DFT results

Within DFT-PBEsol, a thin film exposing the (0001) face of Rh$_{3}$Si$_{2}$ (thickness ≈ 10 Å, Ni substituted for the outermost Rh) is found to have an electronic density of states near the Fermi level (within about 0.2 eV) of 0.267 states/eV per atom.
Within DFT-r2SCAN, the (0 1 0) facet of GeSiTi$_{2}$ (C2/m) (3.7 Å slab) is found to have an electronic density of states near the Fermi level (within about 0.2 eV) of 1.048 states/eV per atom.
IMoP (P6$_{3}$mc) was studied in LDA (VWN), where its electronic density of states near the Fermi level (within about 0.2 eV) equals 0.254 states/eV per atom.
The (1 1 1) facet of face-centered cubic Sn (8.2 Å slab) was studied in DFT-PBEsol, where its electronic density of states near the Fermi level (within about 0.2 eV) equals 0.570 states/eV per atom.
The (1 0 0) facet of C$_{5}$NbTa$_{4}$ (C2/m) (13.7 Å slab) was studied in DFT-r2SCAN, where its electronic density of states near the Fermi level (within about 0.2 eV) equals 0.250 states/eV per atom.
A nanosheet of Te$_{2}$Zr (P$\bar{3}$m1) (thickness of 2 layers) was studied in LDA (VWN), where its electronic density of states near the Fermi level (within about 0.2 eV) equals 0.331 states/eV per atom.
The (1 1 1) facet of fcc Ag (16.4 Å slab) was studied in DFT-PBE, where its electronic density of states near the Fermi level (within about 0.2 eV) equals 0.282 states/eV per atom.
Within PBE+D3(BJ), the (100) surface of Si3C2Ge (I-4m2) (6.6 Å film) is found to have an electronic density of states near the Fermi level (within about 0.2 eV) of 0.195 states/eV per atom.
Within DFT-PBEsol, the (110) surface of gamma-TiAl (P4/mmm) (12.0 Å film) is found to have an electronic density of states near the Fermi level (within about 0.2 eV) of 0.896 states/eV per atom.
Within DFT-PBEsol, the (010) surface of HfZrNbN3 (Imm2) (8.9 Å film) (remark: doubtful) is found to have an electronic density of states near the Fermi level (within about 0.2 eV) of 0.425 states/eV per atom.
The (10$\bar{1}$0) facet of MoN (P6$_{3}$/mmc) (5.0 Å slab) was studied in DFT-PBE, where its electronic density of states near the Fermi level (within about 0.2 eV) equals 0.535 states/eV per atom.
Within DFT-PBEsol, the (10$\bar{1}$0) facet of α-Mg (5.5 Å slab) is found to have an electronic density of states near the Fermi level (within about 0.2 eV) of 0.519 states/eV per atom.